According to DFT-r2SCAN, ZnGaAlSe4 [I-4, no. 82] (pressure: 0.5 GPa) has a relative volume change of -1.098 %. According to DFT-PBE, ScGa3N4 [P-6m2, no. 187] (pressure: 4.5 GPa) has a relative volume change of -2.652 %. At the PBE+D3(BJ) level, AlB5N6 [P-6m2] (at 0.5 GPa) shows a relative volume change of -1.584 %. At the DFT-PBE level, MnCuZnAl [P4mm, no. 99] (pressure: 4 GPa) shows a relative volume change of -3.140 %. At the DFT-r2SCAN level, PbAl2ZrO6 [I-42m] (at 15 GPa) shows a relative volume change of -6.207 %. At the DFT-PBE level, 10H-ZnS [P63mc] (at 3 GPa) shows a relative volume change of -3.881 %. According to DFT-PBEsol, RuNiSi4 [R-3m, no. 166] (pressure: 2 GPa) has a relative volume change of -1.177 %. According to DFT-r2SCAN, GaBN2 [R3m] (at 20 GPa) has a relative volume change of -6.826 %. At the PBE+D3(BJ) level, WMoN2Br2 [P-6m2, no. 187] (pressure: 10 GPa) shows a relative volume change of -7.426 %. According to DFT-PBEsol, CuAu-type PtNi (pressure: 8 GPa) has a relative volume change of -2.820 %. According to DFT-PBE, PbZn4Se5 [I4/mmm, no. 139] (pressure: 4.5 GPa) has a relative volume change of -6.467 %. According to DFT-PBE, MgAl2ZrO6 [R32, no. 155] (pressure: 3 GPa) has a relative volume change of -1.552 %. At the PBE+D3(BJ) level, Na2La2SbCl5 [I4/mmm, no. 139] (pressure: 4 GPa) shows a relative volume change of -13.23 %. At the DFT-r2SCAN level, hexagonal Ni2In (pressure: 3 GPa) shows a relative volume change of -1.823 %. According to DFT-PBE, YLuAl2O6 [I-42m, no. 121] (pressure: 15 GPa) has a relative volume change of -6.438 %. At the rev-vdW-DF2 level, CrTaS4 [P-6m2] (at 0.5 GPa) shows a relative volume change of -1.095 %. According to DFT-r2SCAN, Ba2PbSn3O9 [P4/mmm, no. 123] (pressure: 5 GPa) has a relative volume change of -2.830 %. According to DFT-PBE, SrAl2HfO6 [P4/mmm, no. 123] (pressure: 6 GPa) has a relative volume change of -2.856 %. According to DFT-PBEsol, YInAlN3 [I4mm, no. 107] (pressure: 10 GPa) has a relative volume change of -4.943 %. According to DFT-PBEsol, TaVS5 [I4mm, no. 107] (pressure: 3 GPa) has a relative volume change of -5.340 %. At the DFT-PBEsol level, delafossite PtCoO2 (pressure: 1.5 GPa) shows a relative volume change of -0.562 %. According to PBE+D3(BJ), 1T-PtSe2 [P-3m1] (at 3 GPa) has a relative volume change of -4.014 %. At the DFT-PBE level, Mg2Zn3O5 [I-4m2, no. 119] (pressure: 3 GPa) shows a relative volume change of -2.295 %. At the DFT-PBE level, Sr2BiTaO6 [P4/mmm, no. 123] (pressure: 12 GPa) shows a relative volume change of -7.899 %.